Calculated properties

Formula	Case	Theory	Remark	Result
phosphorus-doped SiGe (F-43m) with a dopant concentration of 3.7×10²⁰ atoms/cm³ (1.56% of the germanium replaced)	ordered alloy, neutral dopants in a periodic supercell, undoped r2SCAN lattice parameters, without SOC	HSE06 on r²SCAN geometries	not checked against measurements	energy of the conduction valley at L relative to the band edge (undoped host) 0.427 eV; change on doping in the energy of the conduction valley at L relative to the band edge -0.025 eV
amorphous oxide with a metal composition of In:Ga:Zn = 1:3:2	Zn atom (bonded to 4 O; 3.02 Å from the defect) at an O vacancy (charge +2; the missing O was bonded to 1 In, 1 Ga and 1 Zn; nearest metals In at 2.2 Å, Ga at 2.5 Å, Zn at 2.7 Å, Zn at 3.0 Å and Ga at 3.8 Å)	r2SCAN	not checked against measurements; a learned potential made the glass; includes a lasting rearrangement of the glass; without the cell's charged background, about 0.2 eV higher per unit of positive charge; with the core hole its sign may differ	initial-state Zn 1s binding-energy shift (relative to its element's mean in the defect-free film) 0.47 eV; initial-state Zn 1s binding-energy shift (relative to the same atom without the defect) 0.18 eV